DFT results

Task: estimate the r2SCAN result for ZrO2 (polar orthorhombic Pca2₁) doped with Y on 6.25% of the cation sublattice and charge-balanced by vacancies on 1.56% of O sites ((001) thin film under -2% biaxial strain, one quasirandom Zr30Y2O63 supercell) (remark: not checked against measurements).
Answer: unit-cell parameter a 5.190 Å, cell length b 4.986 Å and lattice constant c 5.194 Å

Task: estimate the r2SCAN+rVV10 result for polar orthorhombic (Pca21) Hf0.75Zr0.25O2 with Sc on 6.25% of the cation sites and compensating vacancies on 1.56% of the O sites (stress-free, one quasi-random Hf23Zr7Sc2O63 cell) (remark: not checked against measurements).
Answer: unit-cell parameter a 5.232 Å, cell length b 5.029 Å and lattice constant c 5.064 Å